With DFT (r2SCAN), we obtain for the (11-20) surface of TiNbMo2N4 [P-6m2] (7.1 Å film) a density of states within about 0.2 eV of the Fermi level of 0.510 states/eV per atom.

With DFT (r2SCAN), we obtain for the (100) face of AlNiW [Cmmm, #65] (d_slab = 8.1 Å) a density of states within about 0.2 eV of the Fermi level of 0.848 states/eV per atom.

With rMGGAC, we obtain for a 2D slab of AsP [P2/m, #10] (3 monolayers) a density of states within about 0.2 eV of the Fermi level of 0.108 states/eV per atom.

Calculations on a (010) surface slab of ZnHf2Si (ca. 9 Å thick, in the ordered crystal's own setting) with HSE03 yield a density of states within about 0.2 eV of the Fermi level of 0.692 states/eV per atom.

Calculations on the (10-10) face of GaIn2As2Sb [P-3m1, #164] (d_slab = 10.2 Å) with DFT (r2SCAN) (remark: doubtful) yield a density of states within about 0.2 eV of the Fermi level of 0.272 states/eV per atom.

Calculations on NiAs-type nickel polonide with HSE12s yield a density of states within about 0.2 eV of the Fermi level of 0.429 states/eV per atom and a mean Fermi velocity of 7.258 10⁵ m/s.

With DFT (r2SCAN), we obtain for a (100) surface slab of NbTi2C (ca. 10 Å thick, in the ordered crystal's own setting) a density of states within about 0.2 eV of the Fermi level of 0.995 states/eV per atom.

With AM05, we obtain for InZn2AuLa [I-4m2, #119] a density of states within about 0.2 eV of the Fermi level of 0.695 states/eV per atom.

With HISS, we obtain for the (10-10) face of Ga4Pt2RhBa [R-3m, #166] (d_slab = 3.7 Å) (remark: doubtful) a density of states within about 0.2 eV of the Fermi level of 0.467 states/eV per atom.

With DFT (r2SCAN), we obtain for NbTa2 [I4/mmm, #139] a density of states within about 0.2 eV of the Fermi level of 1.357 states/eV per atom and a mean Fermi velocity of 5.003 10⁵ m/s.

Calculations on the (010) surface of Mo2Si3C5 [Imm2] (22.9 Å film) with DFT-LDA yield a density of states within about 0.2 eV of the Fermi level of 0.504 states/eV per atom.

Calculations on the (001) surface of Fe4PdNi7 [P-1] (6.1 Å film) with DFT (PBEsol) yield a density of states within about 0.2 eV of the Fermi level of 1.091 states/eV per atom, a spin polarisation near the Fermi level of -72.41 % and a largest spin moment on one atom of 2.944 μB.